DFT results

formula & symmetry & case & method & mean nearest-neighbour distance [Å] & extent of the slab's atomic coordinates along the surface normal [Å] & shortest interatomic distance d$_{min}$ [Å] \\
\hline
Th2CoN3 & Immm & (100) surface, 7.0 Å film & PBEsol & 2.066 & 5.196 & 1.876 \\